First-principles data

orthorhombic titanium disilicide (Cmcm), free-standing 1.07 nm thick (001) film, 6-atomic-layer film with current flowing along [100] at 300 K; RPBE on rescaled r2SCAN geometries (remark: not checked against measurements); Sharvin conductance per width G_Sh/W at a Fermi-level offset of -0.2 eV 6.69 G₀/nm; Sharvin conductance per width G_Sh/W at a Fermi-level offset of -0.1 eV 6.08 G₀/nm; Sharvin conductance per width G_Sh/W at a Fermi-level offset of +0.1 eV 4.53 G₀/nm; Sharvin conductance per width G_Sh/W at a Fermi-level offset of +0.2 eV 4.42 G₀/nm